compound	case	functional	remark	thickness between its outer atomic planes [Å]	height of the middle anion above the metals' mean [Å]	out-of-plane 2D polarization (positive upward) [pC/m]	electrostatic potential step (vacuum above minus below) [V]
monolayer Ga$_{2}$Te$_{3}$ in the α-In$_{2}$Se$_{3}$ structure	relaxed from a polar start, tetrahedral metal below and octahedral metal above	r2SCAN+rVV10	not checked against measurements; the polar form is unstable; another form is lower than the polar one	6.89	0.414	-7.81	-0.882